r²SCAN+U gives CuVO<sub>3</sub> in Cmcm a net spin moment of 0.00 μB/atom.
DFT-PBE gives BaCaAl<sub>2</sub>O<sub>5</sub> in P4/mmm a net spin moment of 0.00 μB/atom.
DFT-r2SCAN predicts that Ni<sub>2</sub>BeP in Fm-3m has a net spin moment of 0.00 μB/atom.
DFT-PBEsol predicts that Pb2ZnF6 in P31c has a net spin moment of 0.00 μB/atom.